Computed values

A surface F atom (bonded to Al; 0.1 Å below the adsorbate-free surface's top heavy atom; one of 2 alike) beside reacted SiH2Cl2 (split into ClH2Si (on Al and F) and Cl (on Al)) on AlN(0001), with three F for every four top Al atoms (coverage 1.00 per nm²) was studied in PBEsol ΔSCF on r2SCAN+rVV10 geometries (remark: its lab check passed, but had no case like this; the slab has an unscreened polarization field; the slab's own field lowers the top's lines by roughly 0.55 eV against the substrate's; other products may be lower), where its core-level F 1s binding energy (from the vacuum level of the adsorbate-free surface, calibrated to one measured line) equals 690.59 eV. Within PBEsol ΔSCF on HSE06 geometries, an added F atom (bonded to 1 Si at 1.58 Å; 3.9 Å into the amorphous Si4O5N2 from the interface) at an O vacancy with added F (charge 0; spin moment 1 μB; 2.1 Å into the amorphous Si4O5N2 from the interface) in a stack of Si₄O₅N₂ on (001)-oriented Si (remark: atoms' shifts narrowly missed their lab check; one small model of the interface; the mean of any spin-split line) is found to have a core-level F 1s binding energy (from the valence band maximum of Si, calibrated to one measured line) of 686.35 eV.